Within PBEsol, ScAu2Zn2Ga (P-3m1) (remark: without LO-TO splitting) is found to have a highest zone-center phonon of 231 cm⁻¹.
Within EAM (force field), Co2Ni2Cu3 (R-3m, #166) (remark: without LO-TO splitting) is found to have a highest zone-center phonon of 308 cm⁻¹.
Ti2Cr2C3 (R-3m, #166) was studied in MACE-MPA-0 (machine-learned potential) (remark: without LO-TO splitting), where its highest zone-center phonon equals 630 cm⁻¹.
ordered Sn0.5Ge0.5Se2 (P-42c, #112) was studied in PET-OMAD-S (machine-learned potential) (remark: without LO-TO splitting), where its highest zone-center phonon equals 300 cm⁻¹.
Within MACE-MPA-0 (machine-learned potential), Ca3Cu4Ga4 (I-43m, #217) (remark: without LO-TO splitting) is found to have a highest zone-center phonon of 274 cm⁻¹.
Within SevenNet-l3i5 (machine-learned potential), Mg2LaPt2 (I4/mmm, #139) (remark: without LO-TO splitting) is found to have a highest zone-center phonon of 336 cm⁻¹.
Mo2RuTe4 (P-1) was studied in PET-OMAD-S (machine-learned potential) (remark: without LO-TO splitting), where its highest zone-center phonon equals 273 cm⁻¹.
NiCu2Al (I-4m2, #119) was studied in PBEsol (remark: without LO-TO splitting), where its highest zone-center phonon equals 315 cm⁻¹.
Within MACE-MPA-0 (machine-learned potential), Ca5Ag4Zn (P4/mmm, #123) (remark: without LO-TO splitting) is found to have a highest zone-center phonon of 157 cm⁻¹.
GdRuO4 (P21/c, #14) was studied in SevenNet-l3i5 (machine-learned potential) (remark: not the ground state; without LO-TO splitting), where its highest zone-center phonon equals 650 cm⁻¹.
Within PET-OMAD-S (machine-learned potential), BaPd2InAl (P4/nmm, #129) (remark: without LO-TO splitting) is found to have a highest zone-center phonon of 263 cm⁻¹.
Within PBEsol, Zn2InAl2 (I4/mmm, #139) (remark: without LO-TO splitting) is found to have a highest zone-center phonon of 302 cm⁻¹.
Within PBEsol, Y6GaAs2 (P-62m) (remark: without LO-TO splitting) is found to have a highest zone-center phonon of 202 cm⁻¹.
Within PET-MAD-S 1.6 (machine-learned potential), CuZn3Ga (Cmcm, #63) (remark: without LO-TO splitting) is found to have a highest zone-center phonon of 229 cm⁻¹.
Within r²SCAN, Au3Sn2Sb2 (C2/m, #12) (remark: without LO-TO splitting) is found to have a highest zone-center phonon of 152 cm⁻¹.
Within optB88-vdW, PtGe2 (Fm-3m) (remark: without LO-TO splitting) is found to have a highest zone-center phonon of 154 cm⁻¹.
Within PBEsol, ordered NbW0.5Mo1.5 (Cmmm, #65) (remark: without LO-TO splitting) is found to have a highest zone-center phonon of 266 cm⁻¹.
BaWFeP2 (I-4m2, #119) was studied in PET-OMat-S (machine-learned potential) (remark: without LO-TO splitting), where its highest zone-center phonon equals 353 cm⁻¹.
Within r²SCAN, Co2Zn2Ga (P4/mbm, #127) (remark: without LO-TO splitting) is found to have a highest zone-center phonon of 340 cm⁻¹.
Within MACE-MPA-0 (machine-learned potential), KSrBi (P63/mmc, #194) (remark: without LO-TO splitting) is found to have a highest zone-center phonon of 134 cm⁻¹.
Within PBEsol, Fr2Se3 (Cmc21, #36) (remark: without LO-TO splitting) is found to have a highest zone-center phonon of 242 cm⁻¹.
FrScSe2 (P63/mmc, #194) was studied in PET-MAD-S 1.6 (machine-learned potential) (remark: without LO-TO splitting), where its highest zone-center phonon equals 280 cm⁻¹.
Within PBEsol, TaRuRhGe (I-4m2, #119) (remark: without LO-TO splitting) is found to have a highest zone-center phonon of 224 cm⁻¹.
Zr4CuC2N (R-3m, #166) was studied in MACE-MPA-0 (machine-learned potential) (remark: without LO-TO splitting), where its highest zone-center phonon equals 539 cm⁻¹.